At the HSE06 level, C$_{11}$H$_9$Cl$_2$NO$_2$ (P-1, triclinic) shows a calculated minimum direct band gap of 3.85 eV and a calculated band gap with SOC of 3.85 eV. At the HSE06 level, Ca3SnSi2O9 (P21/c) shows a calculated minimum direct band gap of 5.51 eV, a calculated band gap with SOC of 5.48 eV and a calculated min. direct gap (incl. SOC) of 5.51 eV. According to r2SCAN+rVV10, C$_{11}$H$_{13}$N$_2$O$_2$PS (P-1, triclinic) has a calculated minimum direct band gap of 3.22 eV. At the HSE06 level, BaSO$_3$ (P2$_1$/m, monoclinic) shows a calculated minimum direct band gap of 5.87 eV and a calculated band gap with SOC of 5.85 eV. According to HSE06, La2MnO2Se2 (Cmc21) has a calculated minimum direct band gap of 2.69 eV. According to GW (G0W0@r2SCAN), Zn$_4$B$_6$O$_{12}$S (I-43m, cubic) has a calculated minimum direct band gap of 7.55 eV, a QP renormalization factor Z$_{VBM}$ of 0.81, a Z factor at the conduction band edge of 0.85, a calculated band gap with SOC of 7.55 eV and a calculated min. direct gap (incl. SOC) of 7.55 eV. At the r2SCAN+rVV10 level, RbPaSnS$_4$ (Imma, orthorhombic) shows a calculated minimum direct band gap of 0.97 eV and a calculated band gap with SOC of 0.65 eV. At the r2SCAN+rVV10 level, FrK$_2$H$_3$ (P-3m1, trigonal) shows a calculated minimum direct band gap of 2.68 eV, a calculated band gap with SOC of 2.64 eV and a calculated min. direct gap (incl. SOC) of 2.67 eV. At the HSE06 level, InCrO3 (R-3) shows a calculated minimum direct band gap of 4.00 eV. According to HSE06, Na$_3$As (P6$_3$/mmc, hexagonal) has a calculated minimum direct band gap of 0.74 eV and a calculated band gap with SOC of 0.67 eV. According to HSE06, HgGeF$_3$ (P-1, triclinic) has a calculated minimum direct band gap of 1.46 eV, a calculated band gap with SOC of 1.15 eV and a calculated min. direct gap (incl. SOC) of 1.30 eV. At the GW (G0W0@r2SCAN) level, Ca$_2$Sn$_3$O$_8$ (C2/m, monoclinic) shows a calculated minimum direct band gap of 5.28 eV, a QP renormalization factor Z$_{VBM}$ of 0.77, a Z factor at the conduction band edge of 0.84, a calculated band gap with SOC of 4.98 eV and a calculated min. direct gap (incl. SOC) of 5.28 eV. According to HSE06, TlUVO$_6$ (C2, monoclinic) has a calculated minimum direct band gap of 3.88 eV, a calculated band gap with SOC of 3.58 eV and a calculated min. direct gap (incl. SOC) of 3.61 eV. At the HSE06 level, K$_2$AgPaSe$_4$ (P2/m, monoclinic) shows a calculated minimum direct band gap of 1.64 eV, a calculated band gap with SOC of 1.37 eV and a calculated min. direct gap (incl. SOC) of 1.42 eV. At the HSE06 level, LiTl2NpSe4 (P2/m) shows a calculated minimum direct band gap of 0.47 eV. According to r²SCAN, LiTiCoSi (F-43m, cubic) has a calculated minimum direct band gap of 1.90 eV. According to HSE06, Na2BaPtH8 (P-3m1) has a calculated minimum direct band gap of 3.22 eV, a calculated band gap with SOC of 2.17 eV and a calculated min. direct gap (incl. SOC) of 3.25 eV. At the r2SCAN+U level, Cr$_3$Ti(PO$_4$)$_6$ (P1, triclinic) shows a calculated minimum direct band gap of 0.21 eV. According to HSE06, C8H16MnN8O6 (P21/c) has a calculated minimum direct band gap of 4.09 eV. According to HSE06, Ca2CuO2I2 (I4/mmm) has a calculated minimum direct band gap of 2.52 eV and a calculated band gap with SOC of 2.50 eV. At the GW (G0W0@r2SCAN) level, AsO$_2$ (Pnma, orthorhombic) shows a calculated minimum direct band gap of 6.93 eV, a QP renormalization factor Z$_{VBM}$ of 0.79, a Z factor at the conduction band edge of 0.82, a calculated band gap with SOC of 6.72 eV and a calculated min. direct gap (incl. SOC) of 6.92 eV. According to HSE06, Sr2MnSb2 (Pnma) has a calculated minimum direct band gap of 1.45 eV and a calculated band gap with SOC of 1.31 eV. At the HSE06 level, NaPbTaO5 (C2/c) shows a calculated minimum direct band gap of 2.61 eV, a calculated band gap with SOC of 2.64 eV and a calculated min. direct gap (incl. SOC) of 2.64 eV. According to HSE06, SrCuSbOSe2 (P21/m) has a calculated minimum direct band gap of 2.01 eV, a calculated band gap with SOC of 1.78 eV and a calculated min. direct gap (incl. SOC) of 1.91 eV. According to HSE06, Cs$_2$Ga$_2$TeS$_3$ (Cm, monoclinic) has a calculated minimum direct band gap of 3.63 eV, a calculated band gap with SOC of 3.21 eV and a calculated min. direct gap (incl. SOC) of 3.53 eV. At the r²SCAN level, Li$_3$Sc$_2$NpSe$_6$ (C2/m, monoclinic) shows a calculated minimum direct band gap of 0.79 eV and a calculated band gap with SOC of 0.57 eV. At the r²SCAN level, Ca$_2$Cu$_2$ThS$_5$ (C2/m, monoclinic) shows a calculated minimum direct band gap of 1.34 eV and a calculated band gap with SOC of 1.16 eV. At the HSE06 level, C$_6$H$_{14}$MgN$_8$O$_{14}$ (P-1, triclinic) shows a calculated minimum direct band gap of 3.46 eV and a calculated band gap with SOC of 3.38 eV. At the HSE06 level, MnZrF$_6$·5H$_2$O (C2, monoclinic) shows a calculated minimum direct band gap of 5.73 eV. According to HSE06, In2Sn2S5 (C2/m) has a calculated minimum direct band gap of 0.61 eV, a calculated band gap with SOC of 0.60 eV and a calculated min. direct gap (incl. SOC) of 0.60 eV. At the HSE06 level, Ca$_3$Ce$_2$PuP$_6$ (C2/m, monoclinic) shows a calculated minimum direct band gap of 0.81 eV. At the HSE06 level, CmBr$_2$ (P6$_3$/mmc, hexagonal) shows a calculated minimum direct band gap of 1.70 eV.